First-principles data

Cd4SeS3 in P-43m was studied in Stillinger-Weber (force field), where its B_0 equals 59 GPa.

Within SevenNet-0 (machine-learned potential), monoclinic Fe3Ni4 in C2/m is found to have a B_0 of 79 GPa.

Within MACE-MPA-0 (machine-learned potential), triclinic Sc8AlInN10 in P-1 is found to have a B_0 of 199 GPa.

monoclinic Ca4F6BrCl in Pm was studied in PET-MAD-S 1.6 (machine-learned potential), where its B_0 equals 45 GPa.

orthorhombic Sn3SbAs2 in Immm was studied in DFT (LDA), where its B_0 equals 69 GPa.

As measured, BN (zincblende, F-43m) has a bulk modulus of 382 GPa (angle-dispersive XRD). Within rev-vdW-DF2, hexagonal BN in P-6m2 is found to have a B_0 of 140 GPa.

Within PET-MAD-S 1.6 (machine-learned potential), rhombohedral Mo2WC3 in R32 is found to have a B_0 of 285 GPa.

Within PET-OMat-S+D3(BJ) (machine-learned potential), LuY2Ni3Sb3 in P3m1 is found to have a B_0 of 106 GPa.

hexagonal CsZnBr3 in P63/mmc was studied in RPBE, where its B_0 equals 15 GPa.

Within PET-OMAD-S+D3(BJ) (machine-learned potential), monoclinic NaBiCl4 in C2/m is found to have a B_0 of 17 GPa.

rhombohedral Ca2F3Cl in R3m was studied in DFT-PBE, where its B_0 equals 44 GPa.

Within rigid-ion Morse (force field), orthorhombic Al4ZrTiO10 in Amm2 is found to have a B_0 of 201 GPa.

rhombohedral Sn2CGe in R3m was studied in PET-OMat-S (machine-learned potential), where its B_0 equals 62 GPa.

MnFe2Co in P4mm was studied in MEAM (force field), where its B_0 equals 178 GPa.

Within PET-OMat-S (machine-learned potential), Sr4H4Br3Cl in I4mm is found to have a B_0 of 30 GPa.

Within DFT-PBE, cubic Na2LiAlF6 in Fm-3m is found to have a B_0 of 58 GPa.

tetragonal NiCuAl2 in P4/mmm was studied in MACE-MPA-0 (machine-learned potential), where its B_0 equals 147 GPa.

Within PET-OMat-S (machine-learned potential), monoclinic YSc3AlN5 in Cm is found to have a B_0 of 175 GPa.

Within MACE-MPA-0 (machine-learned potential), monoclinic SnGe2N4 in Cc is found to have a B_0 of 160 GPa.

Within PET-OMAD-S (machine-learned potential), rhombohedral Hf3Nb2C5 in R-3m is found to have a B_0 of 250 GPa.

orthorhombic MoCoSi in Pnma was studied in DFT-PBE, where its B_0 equals 243 GPa.

Within MACE-MPA-0 (machine-learned potential), hexagonal Nb2CO in P-62m is found to have a B_0 of 204 GPa.

L12 PtAu3 in Pm-3m was studied in EAM (force field), where its B_0 equals 141 GPa.

monoclinic ScInGaAlO6 in Cm was studied in MACE-MPA-0 (machine-learned potential), where its B_0 equals 126 GPa.

Within SevenNet-l3i5 (machine-learned potential), Hf3TiN4 in Pm-3m is found to have a B_0 of 272 GPa.

Within PET-MAD-S 1.6 (machine-learned potential), rhombohedral PbCdTe2 in R-3m is found to have a B_0 of 43 GPa.

Experimentally, Rh (Fm-3m) has a bulk modulus of 282 GPa (298 K). Within DFT-PBE, Rh is found to have a B_0 of 263 GPa.

Within DFT-PBE, Sr4Sn2BiSbP4 in I4mm is found to have a B_0 of 42 GPa.

Within SevenNet-0+D3(BJ) (machine-learned potential), SnSiO4 in P21 (remark: doubtful: it relaxed to a cell whose proportions differ from the given one's by over 8%) is found to have a B_0 of 26 GPa.

monoclinic Bi4S4I3Cl in Pm was studied in SevenNet-0+D3(BJ) (machine-learned potential), where its B_0 equals 22 GPa.

rhombohedral FeNiHf2O6 in R3 was studied in CHGNet 0.3.0 (machine-learned potential), where its B_0 equals 128 GPa.

Within SevenNet-0 (machine-learned potential), tetragonal MoCrB2 in I41md is found to have a B_0 of 297 GPa.